{"compound": "isolated slab with 8 metal-atom layers built from bulk P21/c Hf₀.₅Zr₀.₅O₂ in the (010) orientation", "system": "Hf/Zr/Hf/Zr plane sequence, bare faces", "method": "one-shot HSE06 on r²SCAN+rVV10 orbitals and geometries", "remark": "not checked against measurements; the k-mesh can miss a band edge", "higher of the two faces' vacuum levels minus the valence band edge energy [eV]": 8.94, "IP (surface with the lower vacuum level) [eV]": 8.91, "electron affinity of the surface with the higher vacuum level [eV]": 3.69, "electron affinity relative to the lower of the film's two vacuum levels [eV]": 3.66, "theoretical band gap (counting any surface states) [eV]": 5.2}
{"compound": "vacuum-separated HfO₂ (101) slab containing 5 cation planes and constructed from the tetragonal structure (space group P42/nmc)", "system": "Miller indices refer to a 3.6 × 3.6 × 5.2 Å cell, 1×2 supercell, clean surfaces", "method": "r²SCAN+rVV10", "remark": "not checked against measurements; it may have no barrier to the lower form; only metastable; the k-mesh can miss a band edge", "E_vac − E_VBM averaged over both surfaces [eV]": 7.29, "E_vac − E_CBM averaged over both faces [eV]": 2.33, "theoretical band gap (counting any surface states) [eV]": 5.0}